Simulation summary

(111)-oriented Gd1 Pd3 surface (Pm-3m) / DFT-r2SCAN / E_vac − E_F: 4.0 eV